Calculated properties

* gas-phase dissociation SbCl3(SMe2) → SbCl3 + Me2S: ωB97M-V//ωB97X-D3(BJ) (remark: not checked against measurements) bond strength (BDE, 0 K) 0.40 eV
* gas-phase dissociation LaCl2(NEt2) → LaCl(NEt2) + Cl: PBE0-D3(BJ)//ωB97X-D3(BJ) (remark: not checked against measurements) bond strength (BDE, 0 K) 5.28 eV